{"formula": "Nb2B3", "sg": "Cmcm, orthorhombic", "case": "r2SCAN structure, axes c < a < b", "xc": "r2SCAN + spin-orbit coupling + Boltzmann transport with a constant relaxation time", "remark": "the same calculation in r2SCAN missed its lab check on Hall coefficients for a constant mean free path", "weak-field ordinary Hall coefficient at 295 K with the magnetic field along the a axis [×10⁻¹⁰ m³/C]": -1.09, "ordinary R_H at 295 K (H ∥ b, low-field limit, negative if electron-like) [×10⁻¹⁰ m³/C]": -0.671, "R_H (ordinary, B → 0, B ∥ c, T = 295 K, negative if electron-like) [×10⁻¹⁰ m³/C]": -2.42, "orientationally averaged weak-field ordinary Hall coefficient at 295 K [×10⁻¹⁰ m³/C]": -1.39}
{"formula": "SrCu2Sb2", "sg": "P4/nmm, tetragonal", "case": "r2SCAN structure", "xc": "HSE06 + Boltzmann transport with a constant mean free path", "remark": "the same calculation in r2SCAN missed its lab check; so anisotropic that a polycrystal's value can lie far from the mean", "weak-field ordinary Hall coefficient at 295 K with the magnetic field along the a axis [×10⁻¹⁰ m³/C]": 6.75, "R_H (ordinary, B → 0, B ∥ c, T = 295 K, negative if electron-like) [×10⁻¹⁰ m³/C]": 2.85, "orientationally averaged weak-field ordinary Hall coefficient at 295 K [×10⁻¹⁰ m³/C]": 5.45}
{"formula": "LaAuSb2", "sg": "P4/nmm, tetragonal", "case": "r2SCAN structure", "xc": "r2SCAN + spin-orbit coupling + Boltzmann transport with a constant relaxation time", "remark": "the same calculation in r2SCAN missed its lab check on Hall coefficients for a constant mean free path; without dispersion, so weakly bound layers or chains may lie too far apart; the mean Hall coefficient's sign depends on the scattering that is assumed; so anisotropic that a polycrystal's value can lie far from the mean", "weak-field ordinary Hall coefficient at 295 K with the magnetic field along the a axis [×10⁻¹⁰ m³/C]": -17.3, "R_H (ordinary, B → 0, B ∥ c, T = 295 K, negative if electron-like) [×10⁻¹⁰ m³/C]": 0.756, "orientationally averaged weak-field ordinary Hall coefficient at 295 K [×10⁻¹⁰ m³/C]": -11.2}
{"formula": "Nb4CuSi", "sg": "P4/mcc", "case": "r2SCAN structure", "xc": "r2SCAN + Boltzmann transport with a constant mean free path", "remark": "this method missed its lab check; the mean Hall coefficient's sign depends on the scattering that is assumed; the bands' parts of the mean Hall coefficient nearly cancel, so unequal scattering could change even its sign; so anisotropic that a polycrystal's value can lie far from the mean", "weak-field ordinary Hall coefficient at 295 K with the magnetic field along the a axis [×10⁻¹⁰ m³/C]": -1.22, "R_H (ordinary, B → 0, B ∥ c, T = 295 K, negative if electron-like) [×10⁻¹⁰ m³/C]": 2.77, "orientationally averaged weak-field ordinary Hall coefficient at 295 K [×10⁻¹⁰ m³/C]": 0.108}